[DFT (r2SCAN)] Ba6HfO8 [Fm-3m]: density = 6.02 g/cm³, energy above competing phases = 67 meV/atom, cohesive energy = 5.76 eV/atom
[DFT (r2SCAN)] K₂S₃ [Cmc2₁, orthorhombic]: density = 2.12 g/cm³, energy above competing phases = -24 meV/atom, cohesive energy = 3.07 eV/atom; vs lab value: density = 2.1 g/cm³
[r2SCAN+rVV10] Cd₂SnSiP₄ [I4̄, tetragonal]: density = 4.46 g/cm³, energy above competing phases = 3 meV/atom, cohesive energy = 3.36 eV/atom
[DFT (r2SCAN)] SrPdPb [Pnma, orthorhombic]: density = 8.52 g/cm³, energy above competing phases = -21 meV/atom, cohesive energy = 3.58 eV/atom, states at Fermi level = 0.45 per eV per atom
[DFT (r2SCAN)] Os₂Al₃ [I4/mmm, tetragonal]: density = 11.21 g/cm³, energy above competing phases = 12 meV/atom, cohesive energy = 5.96 eV/atom, states at Fermi level = 0.29 per eV per atom
[r2SCAN+U] TiP2O7 [P21]: density = 2.81 g/cm³; vs lab value: TiP2O7 (cubic, Pa-3): density = 3.106 g/cm³ (x-ray data)
[DFT (r2SCAN)] CuTaO₃ [C2/m, monoclinic]: density = 7.07 g/cm³, energy above competing phases = 42 meV/atom, cohesive energy = 6.35 eV/atom
[r2SCAN+U] Ag₂Cu₂O₃ [I4₁/amd, tetragonal]: density = 6.99 g/cm³, energy above competing phases = -1 meV/atom